Simulation summary

revPBE gives hexagonal SiPd [P6_3/mmc] a near-Fermi-level density of states (DOS, window half-width ≈ 0.2 eV) of 0.463 states/eV per atom.

DFT-PBEsol predicts that tetragonal TiS (titanium monosulphide) [P4/nmm] (remark: doubtful: it relaxed to a cell whose proportions differ from the given one's by over 8%) has a near-Fermi-level density of states (DOS, window half-width ≈ 0.2 eV) of 0.873 states/eV per atom and a mean Fermi speed of 3.497 10⁵ m/s.

RPBE gives orthorhombic MnCrF4 [Cmmm] a near-Fermi-level density of states (DOS, window half-width ≈ 0.2 eV) of 0.322 states/eV per atom, a degree of spin polarisation around EF of -100 % and a highest spin moment of any atom of 4.091 Bohr magnetons.

AM05 predicts that monoclinic Pd2GeSi [P2_1/m] ((010) in-plane biaxial strain of +2.25%) has a near-Fermi-level density of states (DOS, window half-width ≈ 0.2 eV) of 0.277 states/eV per atom.

DFT-PBEsol predicts that tetragonal Fe6PtNi [P4/mmm] has a near-Fermi-level density of states (DOS, window half-width ≈ 0.2 eV) of 0.990 states/eV per atom, a degree of spin polarisation around EF of -58.92 % and a highest spin moment of any atom of 2.674 Bohr magnetons.

PBE+D3(BJ) predicts that hexagonal ZnSnN2 (zinc tin nitride) [P-6m2] has a near-Fermi-level density of states (DOS, window half-width ≈ 0.2 eV) of 0.258 states/eV per atom and a mean Fermi speed of 2.939 10⁵ m/s.

DFT-PBEsol predicts that a freestanding sheet of TiGePTe2 (biaxially strained in plane by +1%) has a near-Fermi-level density of states (DOS, window half-width ≈ 0.2 eV) of 0.435 states/eV per atom, a strain energy of 1.296 meV per atom and an average in-plane stress σ2D (+ tensile, − compressive) of 1.011 N/m.

PBE+D3(BJ) predicts that WC-type molybdenum mononitride has a near-Fermi-level density of states (DOS, window half-width ≈ 0.2 eV) of 0.544 states/eV per atom, a mean Fermi speed of 6.293 10⁵ m/s and a total-energy difference E − E_P63mc of 101.4 meV per atom.